Within PBEsol + Boltzmann transport with a constant mean free path, monoclinic Pd3Ta4Te16 (space group No. 12) (relaxed using the r2SCAN functional, b the shortest axis and a the longest) (remark: not checked against measurements; without dispersion, so weakly bound layers or chains may lie too far apart) is found to have an orbital MR (B ⊥ I, Bλ = 100 T nm, three-axis average) of 2.6 %, an orbital MR (B ⊥ I, Bλ = 1000 T nm, three-axis average) of 71 %, an orbital Δρ_∥/ρ_0 averaged over three axes at Bℓ = 100 T·nm of 1.8 % and an orbital Δρ_∥/ρ_0 averaged over three axes at Bℓ = 1000 T·nm of 41 %.